1. gaseous ZrH4⁺, doublet, rearranged, cation of: zirconium tetrahydride: ωB97X-D3(BJ) ZPE correction 0.762 eV, minimum harmonic frequency ω_min 388 cm^-1, highest harmonic frequency 3341 cm^-1
2. gaseous GeOI⁺, singlet, rearranged, cation of: iodooxogermanium: ωB97X-D3(BJ) ZPE correction 0.091 eV
3. gaseous V(NMe2)3⁺, doublet, cation of: tris(dimethylamido)vanadium: ωB97X-D3(BJ) ZPE correction 6.759 eV
4. gaseous GeH3(OH), name: hydroxygermane: ωB97X-D3(BJ) ZPE correction 1.009 eV, minimum harmonic frequency ω_min 185 cm^-1, highest harmonic frequency 3911 cm^-1
5. gaseous Hf(NMe2)3, name: tris(dimethylamido)hafnium: ωB97X-D3(BJ) ZPE correction 6.678 eV
6. gaseous NbF5(OH2), name: aquapentafluoroniobium: ωB97X-D3(BJ) ZPE correction 1.006 eV
7. gaseous i-C3F7CN, name: heptafluoroisobutyronitrile: ωB97X-D3(BJ) ZPE correction 1.313 eV
8. gaseous CoMe2⁻, triplet, anion of: dimethylcobalt: ωB97X-D3(BJ) ZPE correction 1.821 eV
9. gaseous BCl3(NMe3)⁻, doublet, in loosely held pieces, anion of: trichloro(trimethylamine)boron: ωB97X-D3(BJ) (remark: the ion is at best metastable) ZPE correction 3.478 eV
10. gaseous ZrF3(NH2)⁻, doublet, anion of: amidotrifluorozirconium: ωB97X-D3(BJ) ZPE correction 0.793 eV, minimum harmonic frequency ω_min 84 cm^-1, highest harmonic frequency 3661 cm^-1
11. gaseous SiMe3(NEtMe)⁺, doublet, cation of: (ethylmethylamino)trimethylsilane: ωB97X-D3(BJ) ZPE correction 6.069 eV
12. gaseous MoH5⁻, triplet, anion of: molybdenum pentahydride: ωB97X-D3(BJ) ZPE correction 0.735 eV, minimum harmonic frequency ω_min 152 cm^-1, highest harmonic frequency 1883 cm^-1
13. gaseous Mo(NtBu)2(OH)⁺, singlet, cation of: bis(tert-butylimido)(hydroxo)molybdenum: ωB97X-D3(BJ) ZPE correction 7.324 eV
14. gaseous Rh(MeCp)(cod)⁺, doublet, cation of: (1,5-cyclooctadiene)(methylcyclopentadienyl)rhodium: ωB97X-D3(BJ) ZPE correction 8.126 eV
15. gaseous GeH2Me⁺, singlet, cation of: dihydrido(methyl)germanium: ωB97X-D3(BJ) ZPE correction 1.387 eV, minimum harmonic frequency ω_min 10 cm^-1, highest harmonic frequency 3197 cm^-1
16. gaseous NbO(OH), name: hydroxooxoniobium: ωB97X-D3(BJ) ZPE correction 0.416 eV
17. gaseous TiCpF2⁻, triplet, anion of: (cyclopentadienyl)difluorotitanium: ωB97X-D3(BJ) (remark: a ground state's spin is unsure) ZPE correction 2.357 eV
18. gaseous TaS2⁺, singlet, cation of: tantalum disulfide: ωB97X-D3(BJ) ZPE correction 0.087 eV
19. gaseous imidazole: ωB97X-D3(BJ) ZPE correction 1.960 eV
20. gaseous FCO, name: fluoroformyl radical: ωB97X-D3(BJ) ZPE correction 0.227 eV
21. gaseous Rh(EtCp)⁺, doublet, cation of: (ethylcyclopentadienyl)rhodium: ωB97X-D3(BJ) ZPE correction 3.827 eV
22. gaseous Ru(dmbd)(CO)3⁻, doublet, rearranged, anion of: tricarbonyl(2,3-dimethylbutadiene)ruthenium: ωB97X-D3(BJ) ZPE correction 4.544 eV
23. gaseous SiI4, name: silicon tetraiodide: ωB97X-D3(BJ) ZPE correction 0.119 eV, minimum harmonic frequency ω_min 59 cm^-1, highest harmonic frequency 448 cm^-1
24. gaseous InMe2(tBu), name: (tert-butyl)dimethylindium: ωB97X-D3(BJ) ZPE correction 5.207 eV
25. gaseous Mo(CO)2(PMe3)⁻, doublet, anion of: dicarbonyl(trimethylphosphine)molybdenum: ωB97X-D3(BJ) ZPE correction 3.587 eV
26. gaseous SiH(NEt2), name: (diethylamido)hydridosilicon: ωB97X-D3(BJ) ZPE correction 4.042 eV
27. gaseous As(NMe2), name: (dimethylamido)arsenic: ωB97X-D3(BJ) (remark: a ground state's spin is unsure) ZPE correction 2.232 eV
28. gaseous WCl5(PMe3)⁻, triplet, anion of: pentachloro(trimethylphosphine)tungsten: ωB97X-D3(BJ) ZPE correction 3.319 eV
29. gaseous RhCl4, name: rhodium tetrachloride: ωB97X-D3(BJ) ZPE correction 0.134 eV, minimum harmonic frequency ω_min 74 cm^-1, highest harmonic frequency 439 cm^-1
30. gaseous IrCp(CO)(CNMe)⁺, doublet, cation of: carbonyl(cyclopentadienyl)(methyl isocyanide)iridium: ωB97X-D3(BJ) ZPE correction 3.882 eV
31. gaseous InCl(OH)⁺, singlet, cation of: chloro(hydroxo)indium: ωB97X-D3(BJ) ZPE correction 0.380 eV
32. gaseous ZnMe(hfac)⁻, doublet, anion of: (hexafluoroacetylacetonato)(methyl)zinc: ωB97X-D3(BJ) ZPE correction 2.721 eV